Computed values

## hydroxylated α-cristobalite SiO₂(101) (single silanols, 4.9 OH/nm²), surface O atom (bonded to Si, and to Al of the adsorbate; 0.4 Å below the adsorbate-free surface's top heavy atom) beside the adsorbed product of the step O-AlMe(OiPr)* + NH3 → O-Al(NH2)(OiPr)* + CH4 (earlier: AlMe2(OiPr) monomer binds at O-H and loses Me as CH4), adsorbed at a surface density of 0.61 × 10¹⁴ per cm²
r2SCAN ΔSCF on r2SCAN+rVV10 geometries results
remark: its lab check passed, but had no case like this; the product may have lower forms
O 1s XPS binding energy referred to the vacuum level of the surface before adsorption and calibrated to a single measured peak: 536.89 eV
O 1s chemical shift referenced to the substrate's own O 1s line: -1.08 eV
O 1s initial-state shift vs. the substrate line: -1.02 eV
final-state contribution to the O 1s core-level shift relative to the substrate peak: -0.06 eV